Simulation summary

r2SCAN shifted to the HSE06 gap predicts that AgHg(SO<sub>4</sub>)<sub>2</sub> [#12] has a refractive index at long wavelengths of 2.13, an electronic permittivity of 4.52, a refractive index at 589 nm of 1.97, a birefringence at long wavelengths of 0.431, a birefringence at 589 nm of 0.699 and an onset of direct absorption at 1 per μm of 1.78 eV.